Simulation summary

With PET-MAD-S 1.6 (machine-learned potential), we obtain for In2AlAs2Sb in P3m1 (at 3 GPa) (remark: without LO-TO splitting) a top zone-centre optical mode of 337 cm-1.